First-principles data

| Formula | Symmetry | Functional | Remark | Mixing energy relative to PbO and SrO in the Pbcm structure [meV atom⁻¹] |
|---|---|---|---|---|
| Sr<sub>5</sub>Pb<sub>3</sub>O<sub>8</sub> | Imm2, no. 44 | vdW-DF-C09 | doubtful: it includes the strain energy of another functional's geometry | -9.283 |